First-principles data

r2SCAN ΔSCF on r2SCAN+rVV10 geometries predicts that a C atom (in C8H10O2Ru; bonded to 2 H, C and Ru; one of 2 alike) of the adsorbed product of the step Ru(dmbd)(CO)3 → Ru(dmbd)(CO)2* + CO (dmbd = 2,3-dimethylbutadiene) on hydroxylated monoclinic HfO2(-111), with 2.3 terminal OH and 2.3 bridging OH per nm² (coverage 0.76 per nm²) (remark: not checked against measurements; the product may have lower forms) has a core-level C 1s binding-energy shift (relative to C bonded to 2 H, C and Ru in gaseous Ru(dmbd)(CO)3) of -1.20 eV, an initial-state part of the C 1s shift (relative to C bonded to 2 H, C and Ru in gaseous Ru(dmbd)(CO)3) of -0.16 eV and a final-state (screening) part of the C 1s shift (relative to C bonded to 2 H, C and Ru in gaseous Ru(dmbd)(CO)3) of -1.04 eV.